At the PBEsol level, V3Se4 (C2/m) (+1% biaxial strain in the (001) plane) shows a first-shell V bond distance (max.) of 2.799 Å and an out-of-plane strain normal to (001) of -0.489 %.
At the PBEsol level, VMoCo2Si2 (Pmn21) (-0.75% biaxial strain in the (001) plane) shows a first-shell V bond distance (max.) of 3.174 Å and an out-of-plane strain normal to (001) of 0.603 %.
According to PBEsol, the vanadium niobium oxide VNbO4 (Cmmm, orthorhombic) (-3.6% uniaxial strain along [100]) has a first-shell V bond distance (max.) of 1.982 Å and a mean transverse strain ε_trans of 0.955 %.
According to LDA, TaV2W3 (Cmmm) has a first-shell V bond distance (max.) of 3.101 Å.